DFT results

When the sodium barium palladium hydride NaBaPdH₃ (space group P6₃/mmc) is calculated with r2SCAN with HSE06 band edges, the p-type pinning level above the valence band edge is 0.75 eV and the n-type Fermi-level limit below the conduction band edge is 0.32 eV.
We ran r2SCAN+rVV10 on BaSrIrCu (space group R3m) and found that its minimum Ir–Cu interatomic distance is 2.48 angstrom, its minimum Sr–Cu interatomic distance is 3.12 angstrom and its minimum Ba–Ir interatomic distance is 3.21 angstrom.
When V(O) in Sn₂(SO₄)₃ (space group P1̄) (2i site at (0.32, 0.39, 0.86), under the growth conditions most favorable for the defect) is calculated with r2SCAN+rVV10 with HSE06 band edges (remark: further charges may be stable; From another starting structure this defect rearranged the whole cell, so a lower form exists, its energies are upper limits, and its levels may be wrong), the formation energy with the Fermi level at midgap is 0.68 eV.
When the (10-10) surface of Sc3N2 (space group P-3m1) (ending in half a plane of Sc over ScN) is calculated with r2SCAN meta-GGA, the electron work function is 3.4 eV.
We ran DD-RSH-CAM on Zr on Mg's site in MgZrN2 (space group I41/amd) (remark: further charges may be stable) and found that its charge-state transition level (2+/+) referenced to the VBM is 1.75 eV, its charge-state transition level (2+/+) under the CBM is 0.00 eV, its charge-state transition level (+/0) referenced to the VBM is 1.75 eV and its charge-state transition level (+/0) under the CBM is 0.00 eV.
We ran r2SCAN meta-GGA on a (0001) slab of hcp Ho (terminated by Ho over Ho) and found that its direction-averaged surface stress (tensile positive) is 0.9 N/m.
We ran HSE06 hybrid DFT on Cl migration by the vacancy mechanism in TiO2 (anatase, on O's site, paired with a vacancy of O, charge +3) (remark: The r2SCAN search in 96 sites also met a path whose top is at only about 1.5 eV; this method missed its lab check) and found that its three-dimensional diffusion barrier is 1.86 eV.
When N(S) in BaBiBS₄ (space group C2/m) (8j, frac. coords. 0.14 0.25 0.57) is calculated with HSE06 hybrid DFT, the charge-state transition level (+/−) referenced to the VBM is 0.91 eV and the charge-state transition level (+/−) under the CBM is 1.87 eV.
When the Cd(Ga)–N(P) pair in gallium phosphide GaP is calculated with HSE06 hybrid DFT, the binding energy for Fermi level at the valence band maximum (positive = bound) is 0.45 eV, the binding energy for Fermi level in the middle of the gap (positive = bound) is 0.45 eV, the binding energy for Fermi level at the conduction band minimum (positive = bound) is 0.45 eV and the binding energy for neutral defects (positive = bound) is 0.45 eV.
We ran r2SCAN on a learned potential's paths on Al migration by the vacancy mechanism in L12 TiAl3 (space group Pm-3m) (path: the easiest) and found that its barrier height for migration is 1.04 eV.
We ran r2SCAN+rVV10 with HSE06 band edges on Ge vacancy in GeP2 (space group Pbam) (site 4h at 0.2 0.77 0.5) (remark: further charges may be stable) and found that its 0–0 transition energy for hole capture starting from charge state -1 is 1.32 eV, its dFC (hole capture, initial charge state -1) is 0.17 eV, its average vibrational quantum for hole capture by a center of charge -1 is 31 meV, its lower bound on the Huang–Rhys factor S for hole capture in charge state -1 is 5.4, its classical activation barrier to radiationless hole capture at a centre of charge -1 is 1.99 eV and its vertical emission energy for radiative hole capture by the -1 state is 1.15 eV.
When Nᵢ in magnesium molybdenum nitride Mg₃MoN₄ (space group Pmn2₁) is calculated with DD-RSH-CAM (remark: further charges may be stable), the charge-state transition level (0/−) referenced to the VBM is 3.59 eV, the charge-state transition level (0/−) under the CBM is 1.52 eV, the charge-state transition level (−/3−) referenced to the VBM is 4.89 eV and the charge-state transition level (−/3−) under the CBM is 0.22 eV.
When N(O) in β-CaB₄O₇ (4b site (0.23, 0.86, 0.66)) is calculated with r2SCAN with HSE06 band edges (remark: further charges may be stable), the zero-phonon transition energy for electron capture by the q = 0 defect is 6.09 eV, the reorganization energy for electron capture by the q = 0 defect is 1.63 eV, the ⟨ħω⟩ (e⁻ capture, initial q = 0) is 118 meV, the lower limit on the Huang–Rhys factor for electron capture by a center of charge 0 is 13.9, the classical barrier for nonradiative electron capture in the 0 charge state is 3.04 eV and the PL band maximum ħω_max for radiative capture of a CBM electron in charge state 0 is 4.46 eV.
When a (010) slab of orthorhombic LaYO₃ (space group Pnma) (terminated by half a layer of LaO over O, from the bulk band edges) is calculated with r2SCAN meta-GGA, the ionisation energy is 3.9 eV.
We ran HSE06 hybrid DFT on the Y(Hf)–Zr(Hf) pair in monoclinic HfO₂ (remark: the host may rearrange around Y_Hf(+1)) and found that its binding energy for (Y(Hf)-Zr(Hf))⁺ from Y(Hf)⁺ + Zr(Hf)⁰ (positive = bound) is -0.02 eV.
When the Al(Si)–P(Si) pair in ZrSiO₄ (space group I4₁/amd) is calculated with r2SCAN meta-GGA, the binding energy for (Al(Si)-P(Si))⁺ from Al(Si)⁰ + P(Si)⁺ (positive = bound) is 0.03 eV, the binding energy for (Al(Si)-P(Si))⁰ from Al(Si)⁻ + P(Si)⁺ (positive = bound) is 0.26 eV and the binding energy for (Al(Si)-P(Si))²⁻ from Al(Si)⁻ + P(Si)⁻ (positive = bound) is -0.16 eV.
We ran r2SCAN+U on a (010) slab of V₄OF₁₁ (space group P1) (terminated by 2 F over V₂F₂, from the bulk band edges) and found that its ionisation energy is 7.3 eV.
When V(Ac) in actinium chloride AcCl₃ (space group P6₃/m) is calculated with r2SCAN+rVV10 with HSE06 band edges (remark: further charges may be stable), the charge-state transition level (2−/3−) referenced to the VBM is 2.56 eV and the charge-state transition level (2−/3−) under the CBM is 3.81 eV.
When the random-alloy phase of CaNiCoGe₂ (space group I4/mmm) is calculated with r2SCAN meta-GGA, the enthalpy of formation is -0.5 eV per atom.
We ran r2SCAN meta-GGA on a (110) slab of intermetallic ZrTiBi (space group I4/mmm) (terminated by Ti over ZrBi and, on the other side, terminated by ZrBi over Ti) and found that its surface energy averaged over both terminations is 1.16 J/m^2 and its mean tensile surface stress averaged over in-plane directions is 1.5 N/m.
We ran r2SCAN meta-GGA on a (0001) slab of CdGeO₃ ilmenite (terminated by Cd over 3 O) and found that its outward relaxation of surface Cd atoms relative to the slab center is -0.41 angstrom.
We ran r2SCAN with HSE06 band edges on N(Ga) in gallium aluminum nitride Ga₂AlN₃ (space group Imm2) (at the chemical potential limit most favorable to the defect) and found that its E_f(q = +2, EF = E_VBM) is 6.22 eV, its E_f(q = +1, EF = E_VBM) is 6.95 eV, its E_f(q = 0, EF = E_VBM) is 9.15 eV, its E_f(q = -1, EF = E_VBM) is 11.36 eV and its E_f(q = -2, EF = E_VBM) is 15.06 eV.
We ran r2SCAN meta-GGA on a (001) slab of TiNbSbO₆ (space group P1̄) (terminated by half a layer of Sb over 2 O, from the bulk band edges) and found that its ionisation energy is 6.0 eV.
When the Mg(Si)–N(O) pair in α-quartz SiO₂ (space group P3₂21) is calculated with r2SCAN meta-GGA (remark: Mg_Si–N_O can rearrange into a lower defect), the charge-state transition level (2+/+) referenced to the VBM is 1.00 eV, the charge-state transition level (+/0) referenced to the VBM is 1.54 eV, the charge-state transition level (0/−) referenced to the VBM is 2.46 eV and the charge-state transition level (−/2−) referenced to the VBM is 3.82 eV.
When the (010) surface of Sc3Te (space group Cmcm) (ending in Te over 2 Sc) is calculated with r2SCAN meta-GGA, the γ_surf is 0.9 J/m^2.
We ran HSE06 hybrid DFT on S(O) in α-MoO₃ (space group Pnma) (on the 4c site with fractional coordinates (0.23, 0.25, 0.03)) (remark: further charges may be stable) and found that its FWHM at room temperature of the luminescence from hole capture by a centre of charge +3 is 0.61 eV.
When a (011̄) slab of C₇H₇LaN₂O₈ (space group P1̄) (terminated by O over H (out of HN), CH, O (out of HO), half a layer of C, CO, H (out of HO), N (out of HN), N and C) is calculated with r2SCAN+rVV10, the outward relaxation of surface O atoms relative to the slab center is 0.04 angstrom.
We ran r2SCAN with HSE06 band edges on V(Si) in MgGa₂SiAs₄ (space group I4̄2m) (at the chemical potential limit most favorable to the defect) (remark: further charges may be stable) and found that its E_f(q = -4, EF = E_VBM) is 8.19 eV.
When V(O) in Ba₂SrTeO₆ (space group R3̄) is calculated with r2SCAN with HSE06 band edges (remark: further charges may be stable), the zero-phonon transition energy for electron capture by the q = +2 defect is 2.74 eV, the reorganization energy for electron capture by the q = +2 defect is 2.04 eV, the ⟨ħω⟩ (e⁻ capture, initial q = +2) is 43 meV, the lower limit on the Huang–Rhys factor for electron capture by a center of charge +2 is 47.4 and the classical barrier for nonradiative electron capture in the +2 charge state is 0.06 eV.
We ran r2SCAN+rVV10 on La₂GeAt₂ (space group P3̄m1) and found that its minimum La–Ge interatomic distance is 3.08 angstrom and its minimum La–At interatomic distance is 3.39 angstrom.
When V(Zr) in 1T-ZrS₂ is calculated with HSE06 hybrid DFT, the charge-state transition level (2+/0) referenced to the VBM is 0.00 eV, the charge-state transition level (2+/0) under the CBM is 1.71 eV, the charge-state transition level (0/2−) referenced to the VBM is 1.09 eV, the charge-state transition level (0/2−) under the CBM is 0.63 eV, the charge-state transition level (2−/4−) referenced to the VBM is 1.47 eV and the charge-state transition level (2−/4−) under the CBM is 0.24 eV.
We ran HSE06 hybrid DFT on Seᵢ in Zn₄Se₃S (space group R3m) and found that its charge-state transition level (+/0) referenced to the VBM is 0.35 eV and its charge-state transition level (+/0) under the CBM is 2.13 eV.